Simulation summary

Q: What does r2SCAN meta-GGA give for RbPb2Nb3O10 [Pc]?
A: The minimum energy separation to the next conduction band for states near the CBM is 0.02 eV, the smallest energy separation to the next band among states near the valence band maximum is 0.00 eV, the abs(E$_c$↑ − E$_c$↓) is 0.00 eV and the energy separation between the VBM and the opposite-spin valence band edge is 0.00 eV.

Q: What does r2SCAN+rVV10 give for Zr2N2ICl [Pmmn]?
A: The minimum energy separation to the next conduction band for states near the CBM is 0.00 eV, the smallest energy separation to the next band among states near the valence band maximum is 0.04 eV and the average in-plane m$_h$* is 0.34 m₀.

Task: estimate the r2SCAN meta-GGA result for Tl$_3$FeI$_2$F$_4$ [#123].
Answer: minimum energy separation to the next conduction band for states near the CBM 0.23 eV and smallest energy separation to the next band among states near the valence band maximum 0.00 eV

Task: estimate the r2SCAN+rVV10 result for Cs3Mn2GeCl9 [R3m].
Answer: minimum energy separation to the next conduction band for states near the CBM 0.12 eV, smallest energy separation to the next band among states near the valence band maximum 0.23 eV, abs(E$_c$↑ − E$_c$↓) 0.00 eV and energy separation between the VBM and the opposite-spin valence band edge 0.00 eV